DFT results

Task: estimate the r2SCAN result for AlCu₆O₈ in Immm, no. 71.
Answer: density 4.95 g/cm³, energy relative to competing phases 109 meV/atom, crystal binding energy relative to isolated atoms 4.37 eV per atom and total density of states (TDOS) at EF 0.03 per eV per atom

Q: What does a hydrogen-like model (on r2SCAN+rVV10's band mass) give for As on Se's site in ScInSe2 in R-3m (remark: a hydrogen-like estimate)?
A: The energy separation between the deepest defect level and the nearest band edge is 0.00 eV and the EA − EV for As is 0.00 eV.

Task: estimate the r2SCAN+rVV10 result for SnAg₄Se₅ in P2₁/c, no. 14.
Answer: formation enthalpy -0.14 eV per atom

Q: What does r2SCAN+rVV10 give for TiTe3 in P21/m?
A: The modulus of rigidity is 17 GPa and the Young's modulus is 43 GPa.

Task: estimate the r2SCAN+rVV10 result for BiRbO₂ in C2/c, no. 15.
Answer: density 6.62 g/cm³, energy relative to competing phases -26 meV/atom and crystal binding energy relative to isolated atoms 3.78 eV per atom

Task: estimate the PBEsol result for Ni₃Ta₄ in P6/mmm, no. 191.
Answer: V/N 14.3 Å³ per atom

Q: What does an optimally tuned hybrid (PBE-based, with a spin-orbit correction) give for Na2InAlTe4 in I-4?
A: The min. direct gap minus Eg (optimally tuned hybrid DFT) is 0.00 eV.

Q: What does RPBE give for the (10-10) surface of Hf3NbMn8 in P3m1?
A: The O adsorption energy (RPBE) is -2.65 eV, the C adsorption energy (RPBE) is 0.86 eV and the carbon adsorption energy minus oxygen adsorption energy calculated with the RPBE functional is 3.52 eV.